Simulation summary

Task: estimate the transition-state theory on r2SCAN+rVV10 (no better than guessing on published processes) result for the initial uptake of MoCl5 after the inhibitor acetic acid (100 Pa; a layer with a one-molecule gap in each cell wherever it stays) on uncovered W(110) vs. NH2/NH-terminated amorphous Si3N4 (4.3 and 4.3 per nm² respectively) (precursor supplied at 10 Pa) (remark: this method missed its lab check on sticking probabilities; first steps on ideal surfaces, not a film's selectivity; one patch of a glass that a learned potential made; the slab has a lower form; this approach missed its lab check on selectivity; uptake on Si3N4 is rough; uptake on W(110) is rough).
Answer: log10 of the uptake rate on W(110) over that on Si3N4 (250 °C) 0.0